DFT results

HfZrI8 (C2, no. 5) was studied in an optimally tuned hybrid (PBE-based, with a spin-orbit correction), where its computed lowest direct band gap minus fundamental band gap from the optimally tuned hybrid equals 0.12 eV. B3 beryllium telluride was studied in an optimally tuned hybrid (PBE-based, with a spin-orbit correction), where its computed lowest direct band gap minus fundamental band gap from the optimally tuned hybrid equals 1.80 eV. Within an optimally tuned hybrid (PBE-based, with a spin-orbit correction), Li2CdSiTe2S2 (C2, no. 5) is found to have a computed lowest direct band gap minus fundamental band gap from the optimally tuned hybrid of 0.00 eV. Within an optimally tuned hybrid (PBE-based, with a spin-orbit correction), Ca2As2O7 (calcium pyroarsenate) (C2/c, no. 15) is found to have a computed lowest direct band gap minus fundamental band gap from the optimally tuned hybrid of 0.00 eV. Within an optimally tuned hybrid (PBE-based, with a spin-orbit correction), thortveitite-type indium germanate is found to have a computed lowest direct band gap minus fundamental band gap from the optimally tuned hybrid of 0.04 eV. Within an optimally tuned hybrid (PBE-based), Li2MgO2 (P-3m1, no. 164) is found to have a computed lowest direct band gap minus fundamental band gap from the optimally tuned hybrid of 0.00 eV, a short-range HFX fraction αSR (tuned) of 34.2 % and a Wannier spread Ω of the orbital used for tuning of 0.91 Å². Within an optimally tuned hybrid (PBE-based, with a spin-orbit correction), InTe (P-6m2) is found to have a computed lowest direct band gap minus fundamental band gap from the optimally tuned hybrid of 0.00 eV. CdInBr3 (Pnma, no. 62) was studied in an optimally tuned hybrid (PBE-based, with a spin-orbit correction), where its computed lowest direct band gap minus fundamental band gap from the optimally tuned hybrid equals 0.34 eV. Within an optimally tuned hybrid (PBE-based, with a spin-orbit correction), ScSbO4 (Pnc2, no. 30) is found to have a computed lowest direct band gap minus fundamental band gap from the optimally tuned hybrid of 0.08 eV. K2MgP2S6 (P21/c, no. 14) was studied in an optimally tuned hybrid (PBE-based), where its computed lowest direct band gap minus fundamental band gap from the optimally tuned hybrid equals 0.13 eV, its short-range HFX fraction αSR (tuned) equals 34.2 % and its Wannier spread Ω of the orbital used for tuning equals 2.04 Å². Within an optimally tuned hybrid (PBE-based, with a spin-orbit correction), cubic barium stannate (Pm-3m, no. 221) is found to have a computed lowest direct band gap minus fundamental band gap from the optimally tuned hybrid of 0.38 eV. MgZrN2 (I41/amd, no. 141) was studied in an optimally tuned hybrid (PBE-based, with a spin-orbit correction), where its computed lowest direct band gap minus fundamental band gap from the optimally tuned hybrid equals 0.00 eV. Within an optimally tuned hybrid (PBE-based, with a spin-orbit correction), chalcopyrite-type CuPN2 is found to have a computed lowest direct band gap minus fundamental band gap from the optimally tuned hybrid of 0.32 eV. Within an optimally tuned hybrid (PBE-based, with a spin-orbit correction), α-BaZn2As2 is found to have a computed lowest direct band gap minus fundamental band gap from the optimally tuned hybrid of 0.00 eV. Sr2PdO3 (Immm) was studied in an optimally tuned hybrid (PBE-based, with a spin-orbit correction), where its computed lowest direct band gap minus fundamental band gap from the optimally tuned hybrid equals 0.28 eV. HoAgO2 (R-3m, no. 166) was studied in an optimally tuned hybrid (PBE-based) (remark: 4f levels left out), where its computed lowest direct band gap minus fundamental band gap from the optimally tuned hybrid equals 0.61 eV, its short-range HFX fraction αSR (tuned) equals 24.8 % and its Wannier spread Ω of the orbital used for tuning equals 1.18 Å².